| crystal | symmetry | theory | electron effective mass m* [mₑ] |
|---|---|---|---|
| Cs2O8PbZr3 | R3m | r2SCAN | 0.73 |
| AuSnTe3Y | P2_1/m | r²SCAN+rVV10 | 0.49 |
| ordered TlI0.8Cl0.2 | I4 | r²SCAN+rVV10 | 0.39 |
| monoclinic CsHO4S | - | r2SCAN | 0.50 |
| C9H7Cl2NO | P-1 | r²SCAN+rVV10 | 2.90 |
| MnO6Sn2Zn | R3 | r²SCAN+U | 0.26 |
| Rb2SmTbO4 | P2/m | r2SCAN | 0.62 |
| C16H13ClO3 | P-1 | r²SCAN+rVV10 | 11.00 |
| LaMgRbTe3 | Cmcm | r²SCAN+rVV10 | 0.66 |
| K2NpPuTe4 | P2/m | r²SCAN+rVV10 | 6.50 |
| Br8Li2PuSr | P-1 | r²SCAN+rVV10 | 50.00 |
| Li3PaI7 | Cm | r²SCAN+rVV10 | 18.00 |